Simulation summary

[rev-vdW-DF2] HfZr2S2Te4 (Cm), +2.4% biaxial (001) strain at constant perpendicular cell length: density of states within about 0.2 eV of the Fermi level = 0.208 states/eV per atom, energy relative to the unstrained cell = 8.966 meV/atom, mean in-plane stress, positive in tension = 2.163 GPa